Calculated properties

CrNbO₄ (space group Cmmm, #65), on the lattice of TiNbO4 by PET-OMat-S (machine-learned potential) (remark: without LO-TO splitting) => maximum zone-center phonon frequency (no LO-TO splitting) 736 cm-1
In₄NPAs₂ (space group I4̄, #82) by GFN1-xTB (tight binding) (remark: without LO-TO splitting) => maximum zone-center phonon frequency (no LO-TO splitting) 396 cm-1
AgO (space group P4₂/mmc, #131) by PBEsol (remark: without LO-TO splitting) => maximum zone-center phonon frequency (no LO-TO splitting) 482 cm-1
Si₂GeSn (space group P3m1, #156), at 1 GPa by LDA+SOC (remark: without LO-TO splitting) => maximum zone-center phonon frequency (no LO-TO splitting) 456 cm-1